Computed values

[DFT (r2SCAN)] ErPt₅Ga₂ (I4/mmm): E_f = -0.92 eV/atom
[the study of adsorption in HSE06+D4 (starting from r2SCAN's structures)] (100) Ni₃Pd₂Si₅ surface (P2₁/c): adsorption energy E_ads of CO calculated using HSE06 with the D4 dispersion correction = -0.61 eV
[DFT (r2SCAN)] NiHf3S6 (I41/amd): density = 6.49 g/cm^3, energy above the lowest-energy combination of other phases = 57 meV atom⁻¹, atomisation energy per atom = 5.71 eV/atom, density of states at the Fermi energy = 0.18 per eV per atom
[r2SCAN+rVV10, with faces that a learned potential relaxed and DFT didn't] AgCu₂AsSe₄ (I4̄2m): formation energy of a 5 nm nanoparticle from MLIP-relaxed slabs (no DFT relaxation) = -0.068 eV/atom